We ran r2SCAN on trigonal CV₂ in P3̄m1, No. 164 (+2.25% equibiaxial strain in (0001)) and found that its density of states within about 0.2 eV of the Fermi level is 0.462 states/eV per atom, its mean Fermi velocity is 2.302 10⁵ m/s, its energy relative to the unstrained cell is 18.49 meV/atom and its mean in-plane stress, positive in tension is 11.63 GPa.